{"compound": "PdRhYLa", "space_group": "F4̄3m", "method": "DFT-r2SCAN", "permittivity at 633 nm (ε1)": -0.59, "permittivity at 633 nm (ε2)": 17}
{"compound": "Rb₂SBr₆", "space_group": "Fm3̄m", "method": "r2SCAN+rVV10", "mean electron effective mass [electron masses]": 0.35}
{"compound": "In₃Pd₂La", "space_group": "P6/mmm", "method": "DFT-r2SCAN", "nearest neighbours (Pd–In) [Å]": 2.81, "nearest neighbours (La–Pd) [Å]": 3.38}
{"compound": "FrLiSO₃·2H₂O", "space_group": "Cm", "method": "DFT-HSE06", "computed band gap [eV]": 5.5}
{"compound": "ZnIrNi₂B", "space_group": "P4/mmm", "method": "DFT-r2SCAN", "formation energy [eV per atom]": -0.2}
{"compound": "Fe2Pd8Ge", "space_group": "C2/m", "method": "r2SCAN + spin-orbit coupling", "magnetic anisotropy constant [MJ/m³]": 0.47, "magnetic anisotropy energy [meV per magnetic atom]": 0.24, "magnetic anisotropy field [T]": 2.0, "magnetic hardness parameter": 1.28, "bound on the energy product [kJ/m³]": 72, "spin magnetisation [T]": 0.60}
{"compound": "ErDy₂Tl₃Te₆", "space_group": "C2/m", "method": "DFT-HSE06", "remark": "4f levels left out", "computed least direct gap [eV]": 1.57, "computed band gap with spin-orbit coupling [eV]": 0.82, "computed least direct gap with spin-orbit coupling [eV]": 1.32}
{"compound": "TiSnS4", "space_group": "P2/m", "method": "r2SCAN+rVV10", "mean Bader basin volume (Ti) [Å³]": 8.9, "mean Bader basin volume (Sn) [Å³]": 14.1, "mean Bader basin volume (S) [Å³]": 26.4}
{"compound": "Pt₄FeMg₃", "space_group": "P4/mmm", "method": "DFT-r2SCAN", "resistivity times mean free path along worst axis [×10⁻¹⁶ Ω m²]": 22.9}
{"compound": "Ga₅PtRu₄", "space_group": "P4/mmm", "method": "DFT-r2SCAN", "colour CIELAB (L*)": 69, "colour CIELAB (a*)": -2, "colour CIELAB (b*)": -6, "colour CIELAB (C*)": 7}
{"compound": "AuAg₂Ba", "space_group": "R3̄m", "method": "DFT-r2SCAN", "field gradient Vzz (Ba) [×10²¹ V/m²]": -7.00, "field gradient's asymmetry (Ba)": 0.00, "quadrupole coupling size (Ba) [MHz]": 40.0, "highest NQR line (Ba) [MHz]": 20.0, "field gradient Vzz (Ag) [×10²¹ V/m²]": 13.5, "field gradient's asymmetry (Ag)": 0.00}
{"compound": "Sc₂SeO₆", "space_group": "P321", "method": "DFT-r2SCAN", "mean electron effective mass [electron masses]": 1.00}